A neutral Mg-on-Zn antisite (site 5 of 5) in MgZn5S2Se4 (Cm) (24-atom cell) was studied in rev-vdW-DF2, where its theoretical largest eigenvalue gap in the neighborhood of the Fermi level equals 1.566 eV and its theoretical occupied-unoccupied gap equals 1.566 eV.
Within DD-r2SCANH, Ti substituting for Ge in chalcopyrite ZnGeAs2 (I-42d) (1 in 10) is found to have a theoretical largest eigenvalue gap in the neighborhood of the Fermi level of 1.148 eV and a theoretical occupied-unoccupied gap of 1.148 eV. In the lab, undoped ZnGeAs2 (I-42d) shows a band gap of 1.15 eV.